Calculated properties

Formula & System & Theory & Remark & Reaction energy (electronic) [eV] & Reaction free energy at 200 °C with each gas at 1 bar [eV] & Reaction free energy at 300 °C with each gas at 1 bar [eV] & Reaction free energy at 400 °C with each gas at 1 bar [eV] \\
\hline
reaction 3 Ir(CH2CHCH2)(CO)3(g) + 5 SiH3N(CH3)2(g) → Ir3Si5(s) + 3 CH3CHCH2(g) + 5 CH3NCH2(g) + 9 CO(g) + 17/2 H2(g) & - & optB88-vdW//rev-vdW-DF2 & this method missed its lab check, putting depositions too far uphill & 6.12 & -6.18 & -8.44 & -10.70 \\
reaction Ir(acac)(CO)2(g) + 3/2 O2(g) → Ir(s) + 7 CO(g) + 7/2 H2(g) & acac: acetylacetonate & RPBE//rev-vdW-DF2 & this method missed its lab check, putting depositions too far uphill & 1.57 & -4.95 & -6.09 & -7.22 \\
reaction MoH2(EtCp)2(g) + 14 HCOOH(g) → Mo(s) + 28 CO(g) + 24 H2(g) & - & rev-vdW-DF2 & this method missed its lab check, putting depositions too far uphill & 35.53 & 4.93 & -0.18 & -5.32 \\
reaction 3 Al(C2H5)3(g) + RhF6(g) → RhAl(s) + 2 AlF3(g) + 9 C2H4(g) + 9/2 H2(g) & - & r²SCAN+rVV10//rev-vdW-DF2 & this method missed its lab check, putting depositions too far uphill & -8.29 & -16.76 & -18.26 & -19.74 \\
reaction 2/3 Ru3(CO)12(g) + 9 SiH2Cl2(g) → Ru2Si3(s) + 6 SiHCl3(g) + 8 CO(g) + 6 H2(g) & - & r²SCAN+rVV10//rev-vdW-DF2 & this method missed its lab check, putting depositions too far uphill & 2.95 & -3.86 & -5.12 & -6.39 \\
the reaction Ir(acac)3(g) + Al(C2H5)3(g) → IrAl(s) + 3 CH2CCHCCH(g) + 3 C2H4(g) + 6 H2O(g) & acac: acetylacetonate & rev-vdW-DF2 & this method missed its lab check, putting depositions too far uphill & 11.62 & 2.94 & 1.31 & -0.31 \\
reaction ScCp2Cl(g) + 2 [AlI3]2(g) + 7 H2(g) → Al3Sc(s) + AlCl(g) + 2 CpH(g) + 12 HI(g) & - & optB88-vdW//rev-vdW-DF2 & this method missed its lab check, putting depositions too far uphill & 16.62 & 12.50 & 11.72 & 10.97 \\
reaction 11/3 WSi2(s) + W(C6H6)2(g) → 22/3 SiC(s) + 14/3 WC(s) + 6 H2(g) & - & rev-vdW-DF2 & this method missed its lab check, putting depositions too far uphill & -5.95 & -9.61 & -10.09 & -10.57 \\